DFT results

HF2⁻ attack on a Si(GeH3)2(OH)-GeH3 cluster representing SiGe with Si–Ge bond rupture in aqueous medium, 1 M etchant, 3 more waters treated explicitly, associative channel; LC-ωPBE-D3(BJ)/SMD//B3LYP-D4 (remark: this method missed its lab check; a structure keeps a stray imaginary mode); Gibbs energy of the second intermediate relative to the separated reactants (with the bond broken and a new group on the center, 25 °C): 59.3 kJ/mol